LDA predicts that Sn₂AlPt₉ in No. 123 has a density of states within about 0.4 eV of the Fermi energy of 0.411 states/eV per atom.
r2SCAN gives a neutral Zr vacancy in a sheet of ZrS2Br2 (30-atom cell, from the pure elements) a formation enthalpy of 8.23 eV.